First-principles data

| compound | system | method | remark | result |
|---|---|---|---|---|
| clean (-111) face of HfO2 in the monoclinic phase | C atom (bonded to 3 H and O) of intact adsorbed SiMe3(OMe), at a coverage of 0.76/nm² | r²SCAN ΔSCF on r²SCAN+rVV10 geometries | not checked against measurements | core-level C 1s binding-energy shift (relative to C bonded to 3 H and O in gaseous SiMe3(OMe)) -0.12 eV; initial-state part of the C 1s shift (relative to C bonded to 3 H and O in gaseous SiMe3(OMe)) 1.17 eV; final-state (screening) part of the C 1s shift (relative to C bonded to 3 H and O in gaseous SiMe3(OMe)) -1.29 eV |
| loss of one H atom from adsorbed CH3CH2I to the Ir(111) surface, leaving CH3CHI* and H*, at a CH2CHCH2 precoverage of 2.9 per nm² | 1.03 nm² of surface per periodic cell | rev-vdW-DF2 | the layer rearranges into a higher form than its reference, and a lower one may exist | C-H distance in the transition state (breaking bond) 1.30 Å; magnitude of the transition state's imaginary frequency (rigid slab) 344 cm-1; net Bader charge on the adsorbate in the transition state 0.19 e; zero-point correction to the forward barrier -0.11 eV |